Calculated properties

Q: What does HSE06 + spin-orbit coupling give for CB electrons in AuTeI [P21/c, monoclinic]?
A: The Seebeck coefficient (1e+18 cm⁻³ doping, 900 K) is -619 μV K⁻¹, the Seebeck coefficient (1e+19 cm⁻³ doping, 900 K) is -537 μV K⁻¹, the Seebeck coefficient (1e+20 cm⁻³ doping, 900 K) is -341 μV K⁻¹ and the Seebeck coefficient (1e+21 cm⁻³ doping, 900 K) is -145 μV K⁻¹.

Q: What does r2SCAN + spin-orbit coupling give for holes in K3Cu3P2 [R-3m, rhombohedral] (remark: The undoped crystal's own electrons and holes change the coefficient by 10 μV/K or more up to 10¹⁸ per cm³ at 900 K, and the second set's often at heavier doping and lower temperature too. Those values hang on the gap, and on giving electrons and holes the same relaxation time. r2SCAN usually makes a gap too narrow. HSE06 gives these bands a gap of 2.08 eV)?
A: The Seebeck coefficient (1e+18 cm⁻³ doping, 900 K) is 775 μV K⁻¹, the Seebeck coefficient (1e+19 cm⁻³ doping, 900 K) is 591 μV K⁻¹, the Seebeck coefficient (1e+20 cm⁻³ doping, 900 K) is 394 μV K⁻¹ and the Seebeck coefficient (1e+21 cm⁻³ doping, 900 K) is 201 μV K⁻¹.

Task: estimate the r2SCAN+U result for PbFe3(PO4)(SO4)(OH)6 [R3m].
Answer: specific heat at constant volume at 298 K 0.574 J/g·K

Task: estimate the r²SCAN result for RbGaCr2O8 [C2/m].
Answer: NN Cr–O separation 1.60 Å, NN Ga–O separation 1.96 Å and NN Rb–O separation 2.95 Å

Q: What does r²SCAN give for Y3Cu3Sb4 [I-43d]?
A: The highest lattice vibrational frequency is 207 cm⁻¹, the mean phonon frequency is 133 cm⁻¹, the Debye temperature θD from the average phonon frequency is 255 K, the largest gap in the phonon spectrum is 0 cm⁻¹, the E_ZPE is 24.8 meV per atom and the specific heat at constant volume at 298 K is 0.254 J/g·K.

Q: What does HSE06 + spin-orbit coupling give for holes in K2Ca(CO3)2 [R-3m]?
A: The Seebeck coefficient (1e+18 cm⁻³ doping, 300 K) is 638 μV K⁻¹, the Seebeck coefficient (1e+19 cm⁻³ doping, 300 K) is 440 μV K⁻¹, the Seebeck coefficient (1e+20 cm⁻³ doping, 300 K) is 247 μV K⁻¹ and the Seebeck coefficient (1e+21 cm⁻³ doping, 300 K) is 89 μV K⁻¹.

Task: estimate the HSE06 + spin-orbit coupling result for CB electrons in Cu2P7 [C2/m, monoclinic].
Answer: highest power factor normalised by the relaxation time at room temperature with a Seebeck coefficient of magnitude no less than 100 microvolts per K 6.6 ×10¹⁰ W/(m K² s)

Experimentally, KCr(SO4)2 (phase not stated) has a formation enthalpy of -562 kcal/mol (298 K).
Q: What does r2SCAN+U give for KCr(SO4)2 [P-3]?
A: The formation energy is -1.93 eV/atom.

Task: estimate the r2SCAN+rVV10 and r2SCAN result for ZnBeTe2 [Pmn21, orthorhombic].
Answer: C11 103 GPa, C12 21.4 GPa, C13 40.5 GPa, C22 109 GPa, C23 42.0 GPa and C33 86.5 GPa

Task: estimate the r²SCAN result for Zn2In2O5 [R3m, rhombohedral].
Answer: phonon frequency ω of the mode with the highest Raman intensity 514 cm⁻¹, area fraction of the most intense Raman line in per cent 79, Raman efficiency of the strongest peak 360 ×10⁻⁹ per cm per sr, total Raman scattering efficiency 450 ×10⁻⁹ per cm per sr and average electronic contribution to the dielectric constant 4.44

Q: What does r2SCAN+U and HSE06 give for β-nickelous oxalate?
A: The wavenumber of the most intense infrared band is 1616 cm⁻¹, the IIR of the strongest band is 2586 km/mol, the sum of IR intensities is 4146 km/mol and the ωLO,max is 1767 cm⁻¹.

Task: estimate the r2SCAN+rVV10 and r2SCAN result for alpha-zirconium(IV) molybdate.
Answer: wavenumber of the most intense infrared band 751 cm⁻¹, IIR of the strongest band 7483 km/mol, sum of IR intensities 15549 km/mol and ωLO,max 1021 cm⁻¹

Task: estimate the r²SCAN result for Nb4Ni2N [Fd-3m, cubic].
Answer: maximum phonon energy 73 meV

Q: What does r²SCAN give for Sr2Ca(PO4)2 [R-3m, rhombohedral] (remark: has imaginary modes)?
A: The electronic dielectric constant is 2.98, the index of refraction (n) is 1.73, the double refraction is 0.014, the sub-bandgap reflectance is 0.071, the clamped-ion polarisability is 15.3 Å³ per formula unit and the ωLO,max is 1197 cm⁻¹.

Q: What does r2SCAN + spin-orbit coupling give for holes in Sr2BiAlS5 [Cmc21]?
A: The largest ratio of power factor to scattering time at room temperature is 12 ×10¹⁰ W/(m K² s), the largest ratio of power factor to scattering time at 600 K is 24 ×10¹⁰ W/(m K² s) and the largest ratio of power factor to scattering time at 900 K is 29 ×10¹⁰ W/(m K² s).

Q: What does r²SCAN give for La2ZnTi2O8 [P-4m2] (remark: signs depend on the cell's orientation)?
A: The piezoelectric charge coefficient d15 is 3.5 pC/N and the piezoelectric charge coefficient d31 is 0.7 pC/N.